crystal & space group & method & remark & energy of mixing from Tl2HgSnS4 and Tl2ZnSnS4 in the C2 structure [meV/atom] \\
\hline
monoclinic ordered Tl$_{2}$Zn$_{0.5}$Hg$_{0.5}$SnS$_{4}$ & P2, monoclinic & SCAN+rVV10 & doubtful: it includes the strain energy of another functional's geometry & 17.54 \\